{"formula": "amorphous InGaZnO₄ with a low mass density of 5.53 g cm⁻³", "case": "In atom (bonded to 5 O; 3.61 Å from the defect) at interstitial H (charge -1; as H on metal; nearest metals In at 1.9 Å, In at 2.0 Å, In at 3.6 Å, In at 3.7 Å and In at 3.7 Å)", "xc": "HSE06 on r2SCAN geometries", "remark": "such values missed their lab check, which had only other elements; a learned potential made the glass; usually not the lowest form at this charge", "¹¹⁵In quadrupole coupling C_Q (eQV_zz/h) [MHz]": -232}